Calculated properties

Pt1 Sn6 Sr2(0001) slab (P-3m1), 12.0 Å thick film | HSE (remark: doubtful: the cells may differ in a second way, such as a distortion that only some of them made, so their differences needn't come from the stated change) | vacuum work function: 4.32 eV
Mn1 Ni2(101) slab (I41/amd), 10.4 Å thick film | GGA-PBEsol | vacuum work function: 4.38 eV
YScPd2 (P4/mmm), (110) surface, 4.7 Å film | r²SCAN | vacuum work function: 3.15 eV
As1 Ba2(110) slab (Fm-3m), 16.4 Å thick film | vdW-DF3-opt2 | vacuum work function: 2.68 eV